DFT results

formula, symmetry, functional, remark, magnetic moment [Bohr magnetons per atom]
chloromagnesite (magnesium chloride), -, r²SCAN+rVV10, -, 0.00
V₂Re₂OsSi (vanadium rhenium osmium silicide), "P-3m1, No. 164", DFT (r2SCAN), -, 0.00
U₂NiGa₆ intermetallic, "Fm-3m, No. 225", DFT (r2SCAN), -, 0.00
KTaTe2, P63/mmc, DFT (r2SCAN), -, 0.00
TlPb₂Ta₃O₁₀ (thallium lead tantalum oxide), "P4/mmm, No. 123", hybrid DFT (HSE06), -, 0.00
GaGe2As, R3m, r²SCAN+D4, -, 0.00
CsNa₂Au₃Bi₂ intermetallic, "P-3m1, No. 164", r²SCAN+rVV10, -, 0.00
LiTi₂TcIn₂ intermetallic, "P4/mmm, No. 123", DFT (r2SCAN), -, 0.00
PtAuSn₂ intermetallic, "P-3m1, No. 164", DFT (r2SCAN), -, 0.00
Nb₂WSe₄Br₂, "Cm, No. 8", r²SCAN+rVV10, -, 0.00
lithium thiocyanate, "C2/m, No. 12", DFT (r2SCAN), -, 0.00
antiperovskite Sc₃AlC, -, DFT (r2SCAN), -, 0.00
PbAcSnF₇ (lead actinium tin fluoride), "R3m, No. 160", r²SCAN+rVV10, -, 0.00
LiNiSb (lithium nickel antimonide), "P-3m1, No. 164", DFT (PBEsol), -, 0.00
LiRh₂Si₂ (lithium rhodium silicide), "I4/mmm, No. 139", DFT (r2SCAN), -, 0.00
Ca8CoCu7Sn8, P3m1, DFT (r2SCAN), the magnetic order is undecided, 0.00
YCrF₆ (yttrium chromium fluoride), "R-3, No. 148", r²SCAN+U, -, 0.00
Li₈CuN₃ (lithium copper nitride), "P6/mmm, No. 191", r²SCAN+rVV10, -, 0.00
PbI2, R3m, r²SCAN+rVV10, -, 0.00
CsRu₂B₂ (cesium ruthenium boride), "I4/mmm, No. 139", DFT (r2SCAN), the magnetic order is undecided, 0.11
CaW₂O₆ (calcium tungsten oxide), "R32, No. 155", DFT (r2SCAN), -, 0.00
CdNiO₃ (cadmium nickel oxide), "R-3, No. 148", DFT (PBE), -, 0.00
dipotassium ditelluride, "Cmcm, No. 63", r²SCAN+rVV10, -, 0.00
NH₄Cl₃, "R3m, No. 160", optB86b-vdW, -, 0.00
rubidium lead trichloride, "R3c, No. 161", r²SCAN+rVV10, -, 0.00
MgAlSi (magnesium aluminum silicide), "P-62m, No. 189", DFT (r2SCAN), -, 0.00
TiGeO4, P21/c, DFT (r2SCAN), -, 0.00
NaBF4, P6222, r²SCAN+rVV10, -, 0.00
CoNiBeSi (cobalt nickel beryllium silicide), "P4₂/mmc, No. 131", DFT (r2SCAN), -, 0.26
(NO₂F)₂(ClF), "Pm, No. 6", DFT (r2SCAN), -, 0.00
lead metaniobate, "P-31m, No. 162", hybrid DFT (HSE06), -, 0.00
Ru₃Al₂Ge₃ (ruthenium aluminum germanide), "P-1, No. 2", DFT (r2SCAN), -, 0.00